Simulation summary

wurtzite Zn0.67Mg0.33O with Ge on 4.17% of the cation sites and compensating vacancies on 4.17% of the cation sites, stress-free, one quasi-random Zn28Mg16Ge2O48 cell by r2SCAN+rVV10 -> mean Z*$_{⊥}$(O), perpendicular to c -1.93 e, average Born effective charge of O, ∥ c -1.99 e
wurtzite Zn$_{0.67}$Mg$_{0.33}$O with 16.7% Sr on the cation sublattice, stress-free, one quasi-random Zn24Mg16Sr8O48 cell by r2SCAN+rVV10 -> mean Z*$_{⊥}$(O), perpendicular to c -2.01 e, average Born effective charge of O, ∥ c -2.07 e